First-principles data

LDA run on A15 Mo3Si (Pm-3n), on the lattice of Ti3Si finished: lowest optical phonon at the zone centre (negative if imaginary) = 123.2 cm⁻¹
r2SCAN run on Cu3Au-type HfPt3, -2.25% biaxial strain parallel to (001), zero out-of-plane strain finished: lowest optical phonon at the zone centre (negative if imaginary) = 121.5 cm⁻¹
PET-OMat-S (machine-learned potential) run on Co3Ga2Al (No. 123) finished: lowest optical phonon at the zone centre (negative if imaginary) = 127.4 cm⁻¹
MACE-MPA-0 (machine-learned potential) run on CoPt3Si8 (No. 221) finished: lowest optical phonon at the zone centre (negative if imaginary) = 63.13 cm⁻¹
PBEsol run on InGa5As6 (P31m), +1.5% uniaxial strain along [11-20] finished: lowest optical phonon at the zone centre (negative if imaginary) = 50.06 cm⁻¹
PBEsol run on PbO (No. 194) finished: lowest optical phonon at the zone centre (negative if imaginary) = -135.8 cm⁻¹
r2SCAN run on Ti4Pt4In2BiSb (I-4), +1.5% uniaxial strain along [110] finished: lowest optical phonon at the zone centre (negative if imaginary) = 73.61 cm⁻¹
r2SCAN run on Cd5STe4 (I-4m2) finished: lowest optical phonon at the zone centre (negative if imaginary) = 29.84 cm⁻¹, mean lattice thermal conductivity at 300 K = 3.845 W/(m K), lattice thermal conductivity across the c axis at 300 K = 4.207 W/(m K), mean lattice thermal conductivity at 300 K with a single isotope of each element = 3.895 W/(m K)
r2SCAN run on MgAuGa (No. 216) finished: lowest optical phonon at the zone centre (negative if imaginary) = 132.4 cm⁻¹
SevenNet-0 (machine-learned potential) run on LaAu2InO4 (No. 164) finished: lowest optical phonon at the zone centre (negative if imaginary) = 21.81 cm⁻¹
PBEsol run on Ta2ZnGa3 (No. 166) finished: lowest optical phonon at the zone centre (negative if imaginary) = 47.12 cm⁻¹, resistivity from phonons at 300 K (in the basal plane) = 16.34 μΩ cm, resistivity from phonons at 300 K (along c) = 18.21 μΩ cm, electron-phonon coupling constant λ = 0.255, electrons' mean free path at 300 K = 11.77 nm
LDA+U run on Rb3CuI2 (No. 71), +1.5% (001) biaxial strain finished: lowest optical phonon at the zone centre (negative if imaginary) = 32.95 cm⁻¹
HSE06 run on Sr2RuGa (No. 160), -0.75% (0001) biaxial strain finished: lowest optical phonon at the zone centre (negative if imaginary) = 70.87 cm⁻¹
PBEsol run on Cu2CdGeSe3Te (No. 8), -1% axial strain in the [010] direction finished: lowest optical phonon at the zone centre (negative if imaginary) = 43.07 cm⁻¹
HSE06 run on GaGeSb (No. 164) finished: lowest optical phonon at the zone centre (negative if imaginary) = 44.90 cm⁻¹
HSE06 run on K2Sn2PSb (No. 156) finished: lowest optical phonon at the zone centre (negative if imaginary) = 35.37 cm⁻¹